{"formula": "CaLa3Pt2Si2 (calcium lanthanum platinum silicide)", "sg": "Cm", "xc": "DFT-HSE06", "remark": "doubtful: it includes the strain energy of another functional's geometry", "enthalpy of formation [eV/atom]": -0.97}
{"formula": "H4GeNBr3", "sg": "R3", "xc": "rev-vdW-DF2", "remark": "doubtful: it relaxed to a cell whose proportions differ from the given one's by over 8%", "enthalpy of formation [eV/atom]": -0.66}
{"formula": "LaBiO4 (lanthanum bismuth oxide)", "sg": "C2/c", "xc": "optB88-vdW", "remark": "doubtful: it includes the strain energy of another functional's geometry", "enthalpy of formation [eV/atom]": -2.13}
{"formula": "Ag6SbPTe6", "sg": "R3m", "xc": "DFT-PBEsol", "enthalpy of formation [eV/atom]": 0.03}
{"formula": "NaAlSiO4", "sg": "C2", "xc": "DFT-PBEsol", "enthalpy of formation [eV/atom]": -2.77, "experiment": "NaAlSiO4 (carnegieite): formation enthalpy = -2104.3 kJ/mol (298 K)"}
{"formula": "BaSrIn2Sb2 (barium strontium indium antimonide)", "sg": "P-3m1", "xc": "PET-MAD-S 1.6 (machine-learned potential)", "enthalpy of formation [eV/atom]": -0.80}
{"formula": "HfSi3C4", "sg": "Amm2", "case": "ordered Imm2 structure with 42% unlike-atom pairs", "xc": "DFT-PBEsol", "enthalpy of formation [eV/atom]": -0.05}
{"formula": "Ag2CoAu9", "sg": "C2/m", "xc": "optB86b-vdW", "remark": "doubtful: it includes the strain energy of another functional's geometry", "enthalpy of formation [eV/atom]": 0.05}
{"formula": "Gd2MnIr4As3 (gadolinium manganese iridium arsenide)", "sg": "P-4m2", "xc": "DFT-PBEsol", "enthalpy of formation [eV/atom]": -0.68}
{"formula": "Ge4Sb2Te7", "sg": "R-3m", "xc": "r2SCAN+rVV10", "enthalpy of formation [eV/atom]": -0.07, "experiment": "formation enthalpy = -134.9 kJ/mol (layered tetradymite-like, 298 K, silver-saturated, extrapolated from 455-505 K, EMF of galvanic cells)"}
{"formula": "LuS2 (lutetium sulfide)", "sg": "P21/c", "xc": "DFT-PBEsol", "enthalpy of formation [eV/atom]": -1.74}
{"formula": "AsS", "sg": "Fm-3m", "xc": "mBEEF", "remark": "doubtful: it includes the strain energy of another functional's geometry", "enthalpy of formation [eV/atom]": 0.36, "experiment": "AsS (realgar (β)): formation enthalpy = -33.6 kJ/mol, or -0.174 eV/atom (298 K)"}
{"formula": "ZrNb3N4 (zirconium niobium nitride)", "sg": "Pm-3m", "xc": "DFT-PBEsol", "enthalpy of formation [eV/atom]": -1.39}
{"formula": "Li2Al intermetallic", "sg": "Immm", "xc": "SevenNet-l3i5 (machine-learned potential)", "remark": "doubtful: it relaxed to a cell whose proportions differ from the given one's by over 8%", "enthalpy of formation [eV/atom]": -0.11}
{"formula": "C2H10N2Te5", "sg": "P21212", "xc": "HSE06+D3(BJ)", "remark": "doubtful: it includes the strain energy of another functional's geometry", "enthalpy of formation [eV/atom]": 0.08}
{"formula": "SrSnF6", "sg": "R-3m", "xc": "DFT-HSE06", "remark": "doubtful: it includes the strain energy of another functional's geometry", "enthalpy of formation [eV/atom]": -3.15}
{"formula": "WMo3SSe7", "sg": "Pm", "xc": "DFT (LDA)", "remark": "doubtful: it includes the strain energy of another functional's geometry", "enthalpy of formation [eV/atom]": -0.70}
{"formula": "In8P3Sb5", "sg": "P3m1", "xc": "BEEF-vdW", "enthalpy of formation [eV/atom]": -0.09}
{"formula": "Cd5HgS3Se3", "sg": "P3m1", "xc": "PBEsol+D3(BJ)", "remark": "doubtful: it includes the strain energy of another functional's geometry", "enthalpy of formation [eV/atom]": -0.49}
{"formula": "RuCu3Al3 intermetallic", "sg": "R3m", "xc": "SevenNet-l3i5 (machine-learned potential)", "enthalpy of formation [eV/atom]": -0.20}
{"formula": "TiTa4Hf5", "sg": "P4/mmm", "xc": "DFT-PBEsol", "enthalpy of formation [eV/atom]": 0.18}
{"formula": "Ti8Fe6IrRh", "sg": "I4/mmm", "xc": "PET-OMat-S (machine-learned potential)", "enthalpy of formation [eV/atom]": -0.52}
{"formula": "Cr6CoAl intermetallic", "sg": "P4/mmm", "xc": "SevenNet-l3i5 (machine-learned potential)", "enthalpy of formation [eV/atom]": 0.04}
{"formula": "Ag4Tl4S6TeSe", "sg": "P1", "xc": "DFT-r2SCAN", "enthalpy of formation [eV/atom]": -0.21}
{"formula": "BiAsS", "sg": "Pnma", "xc": "PET-OMAD-S (machine-learned potential)", "enthalpy of formation [eV/atom]": -0.17}
{"formula": "MnPtPdNi5", "sg": "P4/mmm", "xc": "DFT (LDA)", "enthalpy of formation [eV/atom]": 0.01}
{"formula": "Ir3GaGe2 (iridium gallium germanide)", "sg": "P6/mmm", "xc": "MACE-MPA-0 (machine-learned potential)", "enthalpy of formation [eV/atom]": -0.20}
{"formula": "Pb4SSe2Te", "sg": "R3m", "case": "ordered R3m structure with 10% unlike-atom pairs", "xc": "DFT (LDA)", "remark": "doubtful: it includes the strain energy of another functional's geometry", "enthalpy of formation [eV/atom]": -0.50}
{"formula": "HgPbZn8Se6Te4", "sg": "C2", "xc": "DFT-HSE06", "enthalpy of formation [eV/atom]": -0.63}
{"formula": "Re7Fe intermetallic", "sg": "Fm-3m", "xc": "DFT-HSE06", "remark": "doubtful: it includes the strain energy of another functional's geometry", "enthalpy of formation [eV/atom]": 0.14}
{"formula": "Cd2Zn2SeTe3", "sg": "Amm2", "xc": "DFT-HSE06", "enthalpy of formation [eV/atom]": -0.63}
{"formula": "CaTiF5", "sg": "C2/c", "xc": "N12", "enthalpy of formation [eV/atom]": -3.65}